Simulation summary

hexagonal Al3 Hf4 (space group No. 191) / a learned potential, quasi-harmonic to first order, on a structure that the potential relaxed and DFT didn't / linear thermal expansion coefficient αc at 300 K calculated with a machine learning interatomic potential 10.2 ppm/K